When the etch step (*Ge)2(*GeH)GeH + H2O(g) → (*Ge)2GeH(OH) + *GeH2 (H2O breaking the Ge-Ge dimer bond) on Ge(100)-2×1 with the dangling bond of every dimer atom saturated by one H (A_cell = 1.28 nm²) is calculated with rev-vdW-DF2//r2SCAN+rVV10 (remark: r2SCAN+rVV10 missed its lab check on barriers), the barrier height ΔE‡ above the adsorbed pre-reaction complex is 1.21 eV and the ΔE‡_overall (maximum of Ej − Ei with state j after state i) is 1.21 eV. We ran RPBE//r2SCAN+rVV10 on the reaction O-TaCl4* + H2 → O-TaHCl3* + HCl (co-reactant's ligand exchange; following O-H* + TaCl5 → O-TaCl4* + HCl; the grafted Ta is bonded to one O and one OH of the surface) on α-cristobalite SiO2(101) surface with 4.9 single silanol groups/nm² (A_cell = 1.63 nm²) (remark: r2SCAN+rVV10 missed its lab check on barriers) and found that its intrinsic activation energy (adsorbed state to transition state) is 1.16 eV, its ΔE‡ relative to separated reactants is 1.13 eV, its E(TS) − E(adsorbed products) is 0.28 eV and its overall barrier Eb (biggest climb from any state to a downstream state, up to and including desorption) is 1.16 eV.